(PHClF)(PClF<sub>2</sub>) (space group P1) / r2SCAN+D4 / cell volume per atom 19.6 Å³ per atom